DFT results

rhombohedral HgAgF3 in R3c
functional: DFT (r2SCAN)
magnetic moment: 0.0 μB per atom

rhombohedral Sn2CaAs2 in R-3m
functional: r2SCAN+rVV10
magnetic moment: 0.0 μB per atom

orthorhombic Ir2NiCoMg2 in Ama2, neutral magnesium monovacancy, magnesium-rich environment
functional: DFT (r2SCAN)
formation energy: 2.8 eV

orthorhombic BeCdTe2 in Pmc2_1
functional: r2SCAN+rVV10
formation energy: -0.4 eV per atom